Computed values

monoclinic C13H20O5 (space group P2_1) | r2SCAN+rVV10 | energy above hull: 170 meV/atom | cohesive energy: 4.58 eV/atom | density: 1.41 g/cm³